First-principles data

## RaSnO3 (#194)
DFT-r2SCAN results
crystal density: 8.58 g/cc
energy relative to competing phases: -29 meV per atom
cohesive energy of the solid: 5.01 eV per atom

## SnV2Br6 (#10)
DFT-r2SCAN results
crystal density: 4.21 g/cc
energy relative to competing phases: 72 meV per atom
cohesive energy of the solid: 3.36 eV per atom